TASK gives tetragonal Ag₂MgGeSe₄ (I4̄) a calculated direct–fundamental bandgap difference (TASK) of 0.00 eV.